Computed values

We ran HSE06 on a Mg substitutional on Al paired with a Ge substitutional on Al in α-Al2O3 (R-3c, #167) (charge +1, spin 1/2, about C1 symmetry, nucleus: O with 4 Al at 1.87 to 2.03 Å, 2.56 Å from the atom with the most spin) (remark: HSE06, which gave the structure, may spread the hole too far) and found that its principal ¹⁷O hyperfine value (smallest in size) is 6.89 MHz, its principal ¹⁷O hyperfine value (middle in size) is 6.96 MHz, its principal ¹⁷O hyperfine value (largest in size) is -53.8 MHz and its core-polarization part of the isotropic ¹⁷O hyperfine coupling is 16.8 MHz.
When a W substitutional on Hf paired with a Sn substitutional on Hf in monoclinic HfO2 (charge -1, spin 1/2, about C1 symmetry, nucleus: O with 1 W at 2.12 Å, 2 Hf at 2.14 to 2.21 Å and 1 Sn at 2.38 Å, 2.12 Å from the atom with the most spin) is calculated with HSE06 (remark: this charge is never the stable one; may be spin-contaminated), the principal ¹⁷O hyperfine value (smallest in size) is 41.0 MHz, the principal ¹⁷O hyperfine value (middle in size) is 47.7 MHz, the principal ¹⁷O hyperfine value (largest in size) is 70.9 MHz and the core-polarization part of the isotropic ¹⁷O hyperfine coupling is -5.92 MHz.
We ran HSE06 on Se on O's site in β-Ga2O3 (C2/m) (charge +3, spin 1/2, on the O site with 3 Ga at a mean 1.91 Å, about C1 symmetry, nucleus: O with 3 Ga at 1.85 to 1.97 Å, 2.95 Å from the atom with the most spin) (remark: this charge is never the stable one) and found that its principal ¹⁷O hyperfine value (smallest in size) is -9.77 MHz, its principal ¹⁷O hyperfine value (middle in size) is -9.91 MHz, its principal ¹⁷O hyperfine value (largest in size) is -38.3 MHz and its core-polarization part of the isotropic ¹⁷O hyperfine coupling is 7.72 MHz.
We ran HSE06 on an Y substitutional on Hf paired with a Ti substitutional on Hf in ordered Hf0.5Zr0.5O2 (Pc, #7) (polar orthorhombic phase, Hf and Zr in alternate (001) planes, charge 0, spin 1/2, about C1 symmetry, nucleus: O with 1 Hf at 2.13 Å, 1 Ti at 2.14 Å, 1 O at 2.26 Å and 1 Zr at 2.27 Å, with the most spin) (remark: a lower, rearranged state exists) and found that its principal ¹⁷O hyperfine value (smallest in size) is 33.5 MHz, its principal ¹⁷O hyperfine value (middle in size) is 35.8 MHz, its principal ¹⁷O hyperfine value (largest in size) is -253 MHz and its core-polarization part of the isotropic ¹⁷O hyperfine coupling is 83.1 MHz.
We ran HSE06 on a Mn substitutional on Zr in monoclinic ZrO2 (P2_1/c, #14) (charge -1, spin 2, about C1 symmetry, nucleus: O with 1 Mn at 1.89 Å and 2 Zr at 2.06 to 2.15 Å, 1.89 Å from the atom with the most spin) and found that its principal ¹⁷O hyperfine value (smallest in size) is -0.46 MHz, its principal ¹⁷O hyperfine value (middle in size) is -1.21 MHz, its principal ¹⁷O hyperfine value (largest in size) is 5.82 MHz and its core-polarization part of the isotropic ¹⁷O hyperfine coupling is -0.34 MHz.